Computed values

Calculations on Au3Cs (space group R-3m) with r²SCAN, from the optical spectrum yield a plasma frequency of the conduction electrons of 6.17 eV.
Calculations on GeLi5MgPd3Sb2 (space group Imm2) with r²SCAN+rVV10, from the optical spectrum yield a plasma frequency of the conduction electrons of 5.35 eV.
With r²SCAN, from the optical spectrum, we obtain for MgN2Ta (space group P6_3/mmc) a plasma frequency of the conduction electrons of 2.66 eV.
With r²SCAN, from the optical spectrum, we obtain for Sr8TiSb (space group P4/nmm) (wavelength: 555, thickness: 10) a plasma frequency of the conduction electrons of 2.34 eV.
Calculations on Pt3S2 (space group R-3m) with r²SCAN+rVV10, from the optical spectrum yield a plasma frequency of the conduction electrons of 4.10 eV.
With r²SCAN, from the optical spectrum, we obtain for C3ScTa2 (space group Immm) a plasma frequency of the conduction electrons of 5.37 eV.
With r²SCAN, from the optical spectrum, we obtain for Au3Na4Pd (space group Im-3m) a plasma frequency of the conduction electrons of 4.89 eV.
Calculations on LuN2Ti (space group P4/nmm) with r²SCAN+rVV10, from the optical spectrum yield a plasma frequency of the conduction electrons of 3.95 eV.
With r²SCAN, from the optical spectrum, we obtain for Al2Cu2LaO10Sr3 (space group P2_1) (wavelength: 555, thickness: 200) a plasma frequency of the conduction electrons of 1.91 eV.
Calculations on Hg8Te (space group P4/m) with r²SCAN+rVV10, from the optical spectrum yield a plasma frequency of the conduction electrons of 5.74 eV.
Calculations on N2Zr3 (space group Pnma) with r²SCAN, from the optical spectrum yield a plasma frequency of the conduction electrons of 2.80 eV.
With r²SCAN, from the optical spectrum, we obtain for Cu2GeMn (space group I4/mmm) a plasma frequency of the conduction electrons of 6.17 eV.
Calculations on Hf5N8Sc2 (space group I4/mmm) (wavelength: 633, thickness: 10) with PBEsol, from the optical spectrum yield a plasma frequency of the conduction electrons of 5.08 eV.
Calculations on Br8Mo6O3 (space group Pm-3m) with r²SCAN, from the optical spectrum yield a plasma frequency of the conduction electrons of 1.18 eV.
Calculations on CuLi3S8 (space group Pc) with r²SCAN, from the optical spectrum yield a plasma frequency of the conduction electrons of 2.06 eV.
Calculations on AuCdIn (space group R-3m) with r²SCAN, from the optical spectrum yield a plasma frequency of the conduction electrons of 7.66 eV.